Calculated properties

Within HSE06, cubic double perovskite strontium aluminum niobate is found to have a calculated E_g^dir of 4.52 eV.
Within PBE, GdAsTe (P-62m) is found to have a density of 7.62 g/cm^3, an energy relative to competing phases of 395 meV per atom, a cohesive energy of 3.84 eV/atom and a total DOS at the Fermi energy of 0.82 per eV per atom.